{"compound": "double perovskite Sr2CoOsO6 (100) surface", "space_group": "I4/m, No. 87", "system": "film thickness 8.2 Å", "method": "r²SCAN+rVV10", "remark": "doubtful: it includes the strain energy of another functional's geometry", "surface formation energy [J m⁻²]": 1.40}
{"compound": "rock salt PbSe", "space_group": "Fm-3m, No. 225", "system": "gadolinium atom occupying a lead lattice site, 1/16 substitution", "method": "r²SCAN", "remark": "doubtful", "substitutional energy [eV]": -2.80}
{"compound": "Fe2Ga2S5", "system": "indium atom occupying an iron lattice site in a sheet, 1/8 substitution", "method": "GGA-PBEsol", "remark": "not the ground state", "spin polarization near the Fermi level [%]": -39.12, "net μ_spin per cell [μ_B]": 11, "largest atomic spin magnetic moment [μ_B]": 2.913}
{"compound": "Sn4Te5", "space_group": "P-3m1", "method": "rev-vdW-DF2", "formation enthalpy [eV/atom]": -0.26}
{"compound": "PtCoGe (11-20) surface", "space_group": "P3m1, No. 156", "system": "film thickness 4.0 Å", "method": "HSE", "electron work function [eV]": 4.66}
{"compound": "Sc6CuAuAl4", "space_group": "I4/mmm, No. 139", "method": "HSE12s", "electronic DOS in a window of about ±0.4 eV centered on the Fermi energy [states/eV per atom]": 0.443, "Hill shear modulus [GPa]": 49.75, "isotropic Young's modulus in the Voigt–Reuss–Hill (VRH) scheme [GPa]": 125.3, "Voigt-Reuss-Hill Poisson ratio ν_VRH": 0.259, "speed of sound (longitudinal, polycrystalline) [km/s]": 5.756, "S-wave velocity of the polycrystalline material [km/s]": 3.283}
{"compound": "GdHg", "system": "(110)-oriented film, film thickness ~13 Å", "method": "HSE", "magnetization M [Bohr magnetons per atom]": 3.95}
{"compound": "CeFe2Ge2", "space_group": "I4/mmm, No. 139", "method": "GGA-PBEsol", "mean atomic volume [Å³/atom]": 15.8}
{"compound": "Fe9ReGe8", "space_group": "Cmmm, No. 65", "system": "closely spaced impurity pair", "method": "GGA-PBEsol", "electronic DOS in a window of about ±0.4 eV centered on the Fermi energy [states/eV per atom]": 0.801, "spin polarization near the Fermi level [%]": -49.41, "net μ_spin per cell [μ_B]": 22.46, "largest atomic spin magnetic moment [μ_B]": 1.541, "pair binding energy (negative = bound) [eV]": -1.296}
{"compound": "Fe3CoNi6", "space_group": "P21/m", "method": "GGA-PBEsol", "magnetization M [Bohr magnetons per atom]": 1.33}
{"compound": "WFe2Ni", "space_group": "P4/mmm, No. 123", "system": "cobalt atom occupying an iron lattice site, 1/16 substitution", "method": "r²SCAN+rVV10", "remark": "doubtful: it includes the strain energy of another functional's geometry", "substitutional energy [eV]": -0.12}
{"compound": "HfZr3Au2", "space_group": "P4mm", "system": "(110) surface, 4.6 Å film", "method": "r²SCAN+rVV10+SOC", "electronic DOS in a window of about ±0.2 eV centered on the Fermi energy [states/eV per atom]": 1.290}
{"compound": "As9Se4S2", "space_group": "P-1, No. 2", "method": "rev-vdW-DF2", "remark": "doubtful: the cells may differ in a second way, such as a distortion that only some of them made, so their differences needn't come from the stated change", "density [g/cm3]": 5.370, "nearest-neighbor distance averaged over all atoms [Å]": 2.548, "unit-cell edge length a [Å]": 6.419, "b lattice parameter [Å]": 6.444, "cell parameter along the c axis [Å]": 9.251, "average distance d_avg from Se to the 3 nearest atoms [Å]": 2.721}
{"compound": "Sr2CoO2Cl2", "space_group": "I4/mmm, No. 139", "system": "copper atom occupying a cobalt lattice site, 1/5 substitution", "method": "WC", "electronic DOS in a window of about ±0.4 eV centered on the Fermi energy [states/eV per atom]": 0.368, "spin polarization near the Fermi level [%]": -76.54, "net μ_spin per cell [μ_B]": 10, "largest atomic spin magnetic moment [μ_B]": 2.202}
{"compound": "Ta6W5Ru", "space_group": "Immm, No. 71", "method": "GGA-PBEsol", "remark": "without LO-TO splitting", "maximum zone-center phonon frequency (no LO-TO splitting) [cm⁻¹]": 208}
{"compound": "TaMo3ReS10", "space_group": "Cm, No. 8", "system": "ultrathin sheet, N = 2 layers", "method": "HSE06+D3(BJ)", "remark": "doubtful", "VBM depth below vacuum [eV]": 5.47}
{"compound": "Fe2CoSn", "space_group": "F-43m, No. 216", "method": "r²SCAN", "unit-cell edge length a [Å]": 5.973}
{"compound": "LiMnZrS4", "space_group": "Imma", "method": "r²SCAN", "largest atomic spin magnetic moment [μ_B]": 3.880}
{"compound": "Ag3Br2Cl2", "space_group": "P-1", "method": "vdW-DF2", "electronic DOS in a window of about ±0.2 eV centered on the Fermi energy [states/eV per atom]": 0.864, "Hill shear modulus [GPa]": 5.56, "isotropic Young's modulus in the Voigt–Reuss–Hill (VRH) scheme [GPa]": 15.49, "Voigt-Reuss-Hill Poisson ratio ν_VRH": 0.393, "speed of sound (longitudinal, polycrystalline) [km/s]": 2.569, "S-wave velocity of the polycrystalline material [km/s]": 1.077}
{"compound": "CsCaSbCl6", "space_group": "P312", "method": "DD-RSH-CAM", "calculated largest energy gap near the Fermi level [eV]": 6.174, "calculated HOMO-LUMO energy gap ΔE_HL [eV]": 6.174}
{"compound": "ZrSe2", "space_group": "R-3m, No. 166", "method": "r²SCAN+D3(BJ)", "hole effective mass (harmonic mean over directions) [mₑ]": 0.283}
{"compound": "Ca3CoRhO6", "space_group": "R-3c, No. 167", "system": "neutral calcium-on-cobalt antisite defect, 44-atom cell, chemical potentials of the pure elements", "method": "GGA-PBEsol", "remark": "doubtful: the run may have ended in a false, metastable or unconverged electronic or spin state", "defect formation enthalpy ΔH_f [eV]": -4.39}
{"compound": "D024 TiPt3", "space_group": "P6_3/mmc, No. 194", "system": "cadmium atom occupying a platinum lattice site (site 1 of 2), 1/24 substitution", "method": "MS0", "electronic DOS in a window of about ±0.4 eV centered on the Fermi energy [states/eV per atom]": 0.522}
{"compound": "CrRh2Ni5", "space_group": "Pbam, No. 55", "method": "r²SCAN+rVV10", "electronic DOS in a window of about ±0.4 eV centered on the Fermi energy [states/eV per atom]": 1.391}
{"compound": "Sc4GaC2Sb (11-20) surface", "space_group": "P-6m2, No. 187", "system": "film thickness 5.0 Å", "method": "HSE", "electron work function [eV]": 3.44}
{"compound": "AuCuIn4", "space_group": "P4/mmm, No. 123", "system": "neutral gold vacancy defect, cell size N_atoms = 24", "method": "HSE", "electronic DOS in a window of about ±0.4 eV centered on the Fermi energy [states/eV per atom]": 0.310}
{"compound": "MgBeSi2As2P2", "space_group": "C2", "method": "optB86b-vdW", "hole effective mass (harmonic mean over directions) [mₑ]": 0.311}
{"compound": "Mg3Hf3Zr (0001) surface", "space_group": "P6_3/m, No. 176", "system": "film thickness 7.4 Å", "method": "N12", "electronic DOS in a window of about ±0.2 eV centered on the Fermi energy [states/eV per atom]": 1.007}
{"compound": "Ba3ZnNi2O6", "space_group": "C2", "method": "GGA-PBEsol", "magnetization M [Bohr magnetons per atom]": 0.33}
{"compound": "L12 Pt3Ag", "system": "gallium atom occupying a platinum lattice site, 3.7% Ga doping", "method": "r²SCAN", "electronic DOS in a window of about ±0.4 eV centered on the Fermi energy [states/eV per atom]": 0.747}
{"compound": "Ta12RhAuSb2", "space_group": "Pmm2", "method": "r²SCAN", "mean atomic volume [Å³/atom]": 17.8}
{"compound": "Sc5SnBi4 (001) surface", "space_group": "I4/m, No. 87", "system": "film thickness 8.9 Å", "method": "r²SCAN", "electronic DOS in a window of about ±0.2 eV centered on the Fermi energy [states/eV per atom]": 0.403}